Calculated properties

DFT-LDA gives InAlSe3 (Cc) a mean atomic volume of 25.7 A^3/atom. TM predicts that ordered BeSe0.5S0.5 (Cmmm) has a mean atomic volume of 16.2 A^3/atom. HSE06 hybrid DFT gives Cd3Sn3BiAs2Sb3 (Cm) an E_f of -0.07 eV/atom. SevenNet-0 (machine-learned potential) predicts that CaCu2SiS4 (I-42m) has a min. optical phonon freq. at Γ (imag. as negative) of 65.42 1/cm. PET-OMAD-S (machine-learned potential) predicts that In2SnS5 (P1) has an E_f of -0.39 eV/atom. DFT (PBEsol) predicts that Bi2In2S5O (P1) ((010) plane strained biaxially by -2.25%, remaining dimensions unchanged) has an ε(0) of 32.1. LAK predicts that MgSnN2 (I41/amd) has a CBM effective mass of 0.22 m₀. PET-OMAD-S (machine-learned potential) predicts that rock-salt GaN (Fm-3m) has a VRH shear modulus G of 154.5 GPa, a VRH Young's modulus of 383.4 GPa, an elastic constant C11 of 366.1 GPa, an elastic constant C12 of 186.8 GPa, an elastic constant C44 of 222.4 GPa and a Poisson's ratio νH in the Hill approximation of 0.241. In experiments on GaN (P63mc), the shear modulus is 118 GPa, the Young's modulus is 320 GPa and the Poisson's ratio is 0.183 (298 K). r2SCAN+D3(BJ) gives Mg4SiGeO8 (P3m1) a hole conductivity effective mass (directional harmonic mean) of 3.901 m₀, a maximum zone-centre phonon frequency ω_max of the modelled cell of 961.7 1/cm and a ΔH_mix relative to Mg2SiO4 (P-3m1) and Mg2GeO4 (P-3m1) of 1.265 meV/atom. PBEsol+SOC gives EuIrCuZn (R3m) a D(E) averaged from about 0.2 eV below to about 0.2 eV above EF of 1.689 states/eV per atom, a maximum site-projected spin moment of 6.416 Bohr magnetons and a largest orbital moment magnitude on any atom of 0.512 Bohr magnetons. DFT-LDA gives Ni2AuCd (P4/mmm) (remark: doubtful: the average over energy may be far from the value at the Fermi level itself, and can even change the other way) a D(E) averaged from about 0.2 eV below to about 0.2 eV above EF of 0.937 states/eV per atom. r2SCAN+D3(BJ)-ATM predicts that Zr6AgIn (Pm-3) has a D(E) averaged from about 0.4 eV below to about 0.4 eV above EF of 0.913 states/eV per atom. HSE06 hybrid DFT gives Rb2SF4Cl2 (I4/m) a mean atomic volume of 24.8 A^3/atom. DFT (PBEsol) predicts that PdNiSi2 (P4/mmm) (constrained to the PdNiGa2 lattice) has a calculated energy band gap of 0.00 eV. r2SCAN meta-GGA predicts that LaAuSn (P6_3mc) has a calculated energy band gap of 0.00 eV. DFT (PBEsol) predicts that SrZrSi2O7 (C2) has a min. optical phonon freq. at Γ (imag. as negative) of 54.17 1/cm, a mean electronic dielectric constant ε∞ of 3.431 and a long-wavelength refractive index n∞ averaged over polarisation directions of 1.852. r2SCAN meta-GGA gives Ta4Mo3 (I4/mmm) (remark: without LO-TO splitting) a highest optical phonon frequency at Γ of 242 1/cm. PBEsol+DMFT gives TaVTi4Ga2 (I4/mmm) a largest lasting magnetic moment of any d shell in the paramagnetic regime of 1.302 Bohr magnetons, a maximum instantaneous local moment of a d shell of 2.215 Bohr magnetons and a quasiparticle mass renormalization of 1.673. HISS predicts that V2NbMoSi4 (Pmm2) has a calculated energy band gap of 0.00 eV. GFN1-xTB (tight binding) predicts that Pb3CdTe4 (Pmmm) ((001) in-plane biaxial strain of -2%) has a mean atomic volume of 29.1 A^3/atom. vdW-DF-cx gives LiRhS2 (P-3m1) a mean atomic volume of 15.7 A^3/atom. DFT (PBEsol) predicts that Ga4AlP5 (R3m) has a bulk modulus B0 of 85 GPa. AM05 gives RuIn3 (P4_2/mnm) ((110) in-plane biaxial strain of +2%) a calculated smallest direct gap of 0.405 eV. HSE06 hybrid DFT predicts that AgNiP (F-43m) (constrained to the CuNiP lattice) has a calculated energy band gap of 0.00 eV.